{"formula": "La- and Ta-codoped o-Hf0.5Zr0.5O2 (Pca2₁), La at 12.5% and Ta at 12.5% of the cation sublattice", "case": "zero external stress, single Hf12Zr12La4Ta4O64 SQS cell, lowest-lying free (unconstrained) switching path found, 32-f.u. cell", "xc": "r2SCAN+rVV10", "remark": "the polar phase is strongly distorted", "volume per cation at the transition state [Å^3]": 35.02, "calculated energy gap (at the transition state) [eV]": 4.19}
{"formula": "polar orthorhombic (Pca21) HfO2 with Y on 6.25% of the cation sites and compensating vacancies on 1.56% of the O sites", "case": "(111) film at -3% biaxial strain, one quasi-random Hf30Y2O63 cell", "xc": "r2SCAN+rVV10", "unit-cell volume per cation site [Å^3]": 32.39, "avg. polar displacement of anions vs. ideal fluorite lattice sites [Å]": 0.282, "mean in-plane stress (tensile positive) [GPa]": -13.1}